## Al5In2As6Sb (R3m)
MACE-MPA-0 (machine-learned potential) results
volume: 25.7 Å³ per atom

## MoY2Ba3O9 (P-3m1)
PBEsol results
volume: 15.2 Å³ per atom

## RhReSr2O6 (R-3)
CHGNet 0.3.0 (machine-learned potential) results
volume: 12.6 Å³ per atom

## AuSrAs (P63/mmc)
TPSS results
volume: 25.0 Å³ per atom

## Pb2SnTiO6 (Fm-3m), +1.5% biaxial strain in the (001) plane
SevenNet-l3i5 (machine-learned potential) results
volume: 13.5 Å³ per atom

## Rb2SiSb2 (Ibam), ε_biax = +1% in the (010) plane
r2SCAN+D3(BJ)-ATM results
volume: 39.2 Å³ per atom

## GaInLi2Se2Te2 (P1)
PET-OMAD-S+D3(BJ) (machine-learned potential) results
volume: 25.9 Å³ per atom

## C10H10Br2N2 (P-1)
SevenNet-0+D3(BJ) (machine-learned potential) results
volume: 10.9 Å³ per atom